First-principles data

[r2SCAN on HSE06 geometries] wurtzite AlN [P6_3mc, hexagonal], aluminum-on-nitrogen antisite, charge 0, spin 1, about C3v symmetry, nucleus: Al with 4 N at 1.87 to 1.90 Å, 4.88 Å from the atom with the most spin, mean of 6 alike (remark: the isotropic part lacks core polarization): isotropic component of the aluminum-27 hyperfine interaction = 7.84 MHz, ²⁷Al anisotropic hyperfine constant b (A∥ = a + 2b) = 0.84 MHz
[DD-PBE0 on HSE06 geometries] α-Al2O3 [R-3c, rhombohedral], complex formed by an interstitial hydrogen atom and a fluorine substitutional on oxygen, charge -1, spin 1/2, about C1 symmetry, nucleus: Al with 6 O at 1.79 to 2.00 Å, 3.22 Å from the atom with the most spin (remark: this charge is never the stable one; the isotropic part lacks core polarization): isotropic component of the aluminum-27 hyperfine interaction = 44.7 MHz, ²⁷Al anisotropic hyperfine constant b (A∥ = a + 2b) = 2.10 MHz